CdPt2Ca2 (Immm), (010)-oriented single crystal, current in the (010) plane at 90° to [100], completely diffuse boundary scattering at the surfaces
functional: r²SCAN + a Boltzmann size-effect model
remark: not checked against measurements; its bulk resistivity comes from a calculation that missed its lab check
thin-film resistivity at 295 K (5 nm thick): 33.8 μΩ cm
thin-film resistivity at 295 K (10 nm thick): 23.9 μΩ cm
thin-film resistivity at 295 K (20 nm thick): 18.6 μΩ cm

In4NiCa (Cmcm), no grain boundaries, completely diffuse surface scattering, orientation average
functional: PBEsol + a Boltzmann size-effect model
remark: not checked against measurements; its bulk resistivity comes from a calculation that missed its lab check
thin-film resistivity at 295 K (5 nm thick): 30.3 μΩ cm
thin-film resistivity at 295 K (10 nm thick): 22.5 μΩ cm
thin-film resistivity at 295 K (20 nm thick): 18.3 μΩ cm
thin-film resistivity at 295 K (50 nm thick): 15.8 μΩ cm